r²SCAN+rVV10//rev-vdW-DF2 predicts that the reaction TiCpCl* → Ti(Cp)* + Cl* on Si-terminated C54-TiSi2(111) (remark: the same calculation in rev-vdW-DF2 missed its lab check) has a forward activation barrier from the adsorbed reactant of 0.30 eV.
r²SCAN+rVV10 gives an Au(100) substrate with a pseudomorphic Ta coating (remark: this method missed its lab check on wetting) a layer 1 addition energy per atom, relative to the equilibrium bulk metal (negative: wets) of 1.14 eV, a film growth energy per atom for monolayer 2, referenced to the relaxed bulk metal of -0.41 eV, a film growth energy per atom for monolayer 3, referenced to the relaxed bulk metal of 0.26 eV, a Δγ = (EML/sub − E_sub − N E_bulk)/A of 2.17 J/m^2, a −E_ads per atom for the first monolayer, relative to free atoms (positive = bound) of 7.17 eV and a burial energy per atom of the first monolayer, below the substrate's top layer of -1.33 eV.
a mean-field microkinetic model on RPBE//rev-vdW-DF2 (worse than guessing on published processes) gives thermal ALD of Rh on Rh(111) using sequential pulses of Rh(hfac)(CO)2, CH3CH2I and H2 (doses: 10 Pa for 2 s then 100 Pa for 10 s then 100 Pa for 10 s, with 5 s purges, hfac: hexafluoroacetylacetonate) (remark: this model missed its lab check; the model has no sink for the precursor's carbon, so any that stays limits growth; self-limited growth; the cycles swing, perhaps falsely, and their mean is taken) a net growth per cycle (GPC) of Rh at 300 °C of 0.18 atoms/nm².
transition-state theory on RPBE predicts that a single Mo adatom on the Cu(100) surface alloy with 25 at.% Ti in the outermost layer (remark: not checked against measurements; the adatom is metastable, as it's lower once it enters or rearranges the surface; the added element's arrangement is assumed; the prefactor is assumed, and may be tenfold off; only a scale, as the barrier is under 3 kT) has a Γex per path for adatom exchange with a surface atom at 250 °C of 9.7e+11 s⁻¹ and a Γex per path for adatom exchange with a surface atom at 400 °C of 2.1e+12 s⁻¹.
PBE0-D3(BJ)//ωB97X-D3(BJ) gives the gas-phase dissociative ionization e⁻ + Si2HCl5 → SiCl3⁺ + SiHCl2 + 2 e⁻ (parent molecule: pentachlorodisilane) (remark: not checked against measurements) a thermodynamic threshold (T = 0 K) of 11.10 eV.
r²SCAN ΔSCF on r²SCAN+rVV10 geometries predicts that a C atom (bonded to 3 H and C) of intact adsorbed acetic acid on (2×2)-O_fcc/Ir(111) at θ_O = 0.25 (adsorbed at a surface density of 0.98 × 10¹⁴ per cm²) (remark: not checked against measurements; at best metastable, as a reacted form is lower; the hole is probably overscreened in this small cell) has a vacuum-referenced C 1s binding-energy shift (work function of the adsorbate-free surface added) vs. gas-phase AcOH (C bonded to 3 H and C) of -0.43 eV and a final-state part of ΔBE(C 1s) vs. C bonded to 3 H and C in AcOH(g) (work function Φ of the adsorbate-free surface added) of -1.61 eV.
CCSD(T)//ωB97X-D3(BJ) gives the gas-phase dissociative electron attachment e⁻ + V(NEtMe) → V + NEtMe⁻ (remark: not checked against measurements; a ground state's spin is unsure) a thermodynamic threshold (T = 0 K) of 2.35 eV.
r²SCAN with semicore states gives a Zn atom (bonded to 4 O at 1.89 to 2.48 Å) in amorphous InGaZnO4 of low density (4.75 g/cm³) (defect-free, quenched sample 6) (remark: such values missed their lab check; a learned potential made the glass) a ⁶⁷Zn NMR quadrupolar coupling parameter C_Q of 43.7 MHz.